Calculated properties

According to r2SCAN+U+rVV10, K6FeCl8 [Immm] has a net magnetization of 0.10 T. At the r2SCAN+U level, Li4CoF6 [Cmcm] shows a net magnetization of 0.36 T. According to DFT (r2SCAN), MnNiRuSi [F-43m] has a net magnetization of 1.18 T and a spin polarization ratio at the Fermi level of 57 %. According to DFT (r2SCAN), Na2IrF6 [P42/mnm] has a net magnetization of 0.093 T.